Within PBEsol, the band of the N-H stretch of weakly hydrogen-bonded NH bonded to two Si (9 modes per cell) on β-Si3N4(0001) with 6.0 Cl and 6.0 NH per nm² (1.5 nm² cell) (remark: such values missed their lab check in r2SCAN+rVV10) is found to have an ω$_{harm}$ (intensity-weighted mean) of 3408 cm⁻¹.